amorphous InGaZnO4, O atom (bonded to 3 In and 1 Zn; to 2 In and 1 Zn without the defect; 3.21 Å from the defect) at interstitial H (charge -1; as a hydroxyl; nearest metals Zn at 2.3 Å, Zn at 2.5 Å, Zn at 2.6 Å, In at 2.7 Å and Ga at 3.3 Å); DFT-r2SCAN (remark: such values missed their lab check; a learned potential made the glass; it may ionize in a larger cell; metals trap two of the electrons, and in HSE06 such forms are almost never as stable as charge +1); ¹⁷O quadrupole coupling constant (C_Q) 2.68 MHz; asymmetry η$_{Q}$ of the quadrupole coupling tensor 0.39